Computed values

Formula & Case & Theory & Shortest W-W bond distance [angstrom] & Longest W–W bond length [angstrom] & r(W_surf–O_ads) [angstrom] \\
\hline
bare W(110) slab & surface W atom (bonded to 10 W, and to O of the adsorbate; 0.1 Å above the adsorbate-free surface's top heavy atom) beside intact adsorbed iPrOH, coverage 0.88 per nm² & r2SCAN+rVV10 & 2.75 & 3.19 & 2.17 \\